LDA on r2SCAN+rVV10 geometries run on slab model of the tetragonal HfO2 (101) surface (P42/nmc, free-standing, 6 cation layers), indexed on a 3.6 × 3.6 × 5.2 Å cell, bare, doped with 2 Y for Hf and 1 O vacancy per 45 Å² cell, dopants in the middle layers (remark: not checked against measurements; the doped film is only metastable) finished: dopant formation energy with bixbyite Y2O3 as source and monoclinic HfO2 as sink = -0.208 eV per Y, vacuum-level step change abs(ΔE_vac(doped) − ΔE_vac(undoped)) = 0.37 eV